At the r²SCAN level, Heusler Cu₂MnSn (noncollinear tetrahedral spin configuration) shows a maximum atom-resolved spin moment of 3.929 Bohr magnetons. Experiment gives Cu2MnSn (Heusler, Fm-3m) an ordered moment of 4.1 μB (for Mn).
At the HSE06 level, Sn4SO7 (R3) (remark: doubtful: it includes the strain energy of another functional's geometry) shows an E_form of -1.28 eV/atom.
According to LDA, BaCu₃O₄ (No. 65) has a mean density of states in a window of roughly ±0.2 eV centred on E_F of 0.406 states/eV per atom.
According to OFR2, zinc blende SiGe (No. 216) (uniaxial [001] strain of +2%) has a volume of 21.3 A^3/atom.
According to PBEsol, CaGa₂SSe₃ (No. 1) has an electron band mass of 0.26 mₑ.
At the r²SCAN level, Zr2Ag2Mg3Sn (Fmmm) shows a volume of 20.4 A^3/atom.
At the rVV10 level, Ca6SO2Br6 (P-31m) shows a bulk elastic modulus of 29 GPa.
According to HSE12s, Sr₂LaFe₃O₉ (No. 164) has a calculated band-gap energy of 0.00 eV.
At the PBEsol level, Hf₄GaS₈ (No. 216) shows a mean density of states in a window of roughly ±0.4 eV centred on E_F of 0.401 states/eV per atom, a Voigt–Reuss–Hill shear modulus of 25.07 GPa, a VRH Young's modulus of 64.61 GPa, a c11 of 85.25 GPa, a c12 of 33.81 GPa and a c44 of 24.64 GPa.
At the LDA level, In₂AlN₃ (No. 139) shows a volume of 11.2 A^3/atom.
According to HSE06, AsSb2Se4 (R-3m) has a mean density of states in a window of roughly ±0.2 eV centred on E_F of 0.335 states/eV per atom.
At the PBEsol level, CsRbCu4Cl4I2 (Pm) shows a volume of 27.0 A^3/atom.